Simulation summary

formula & space group & system & theory & remark & result \\
\hline
Zn2ScSn & P4/mmm & - & DFT (PBEsol) & - & θ_D from elastic constants 357.2 K \\
Mg₃Zn₂S₄Te & P1 & - & SevenNet-l3i5 (machine-learned potential) & - & G_H 19.76 GPa; polycrystalline Young's modulus (Hill) 52.81 GPa; highest phonon frequency at q = 0 for the cell used in the calculation 336.2 cm-1; Zn₅S₄Te–Mg₅S₄Te mixing energy (I4̄ endmembers as reference) 15.56 meV/atom; Poisson's ratio (Hill) 0.337; longitudinal wave velocity of the polycrystalline aggregate 4.993 km/s \\
Li₂YGaTe₄ & I4̄ & - & DFT (PBEsol) & - & incompressibility 26 GPa \\
ZrTiCSe & R3m & - & DFT (r2SCAN) & - & theoretical bandgap energy 0.00 eV \\
Hf₄AlPC₂ & P6̄m2 & - & AM05 & - & volume per atom 15.5 Å³ per atom \\
LaSc₃S₄ & Pm3̄m & -1.5% (001) biaxial strain & MACE-MPA-0 (machine-learned potential) & without LO-TO splitting & ω_max(Γ) 369 cm-1 \\
NaIr₂ & Fd3̄m & - & r²SCAN+SOC & - & formation energy from the elements 0.20 eV atom⁻¹ \\
Be₂HgZnSe₄ & Cm & - & MACE-MPA-0 (machine-learned potential) & - & minimum optical phonon frequency ω_min at the Γ point (imaginary modes negative) 34.53 cm-1 \\
Lu₂BiSbO₆ & R3 & -1% (0001) biaxial strain & DFT (PBEsol) & - & elastic strain energy 1.610 meV/atom; average in-plane normal stress (+ tensile, − compressive) -1.727 GPa \\
Ca₂Al₂Se₅ & P3̄m1 & +0.5% (0001) biaxial strain & HSE06+D3 & - & theoretical bandgap energy 1.66 eV \\
PbAg2Se2 & P-3m1 & - & PET-MAD-S 1.6 (machine-learned potential) & - & minimum optical phonon frequency ω_min at the Γ point (imaginary modes negative) 47.38 cm-1 \\
BaCu₂Al & R3̄m & uniaxial [0001] strain of +1.5% & hybrid DFT (HSE06) & - & DOS within ~0.2 eV of E_F 0.444 states/eV per atom; avg. Fermi velocity v_F 6.652 10⁵ m/s; elastic strain energy 1.298 meV/atom; σ (uniaxial, tension positive) 1.252 GPa \\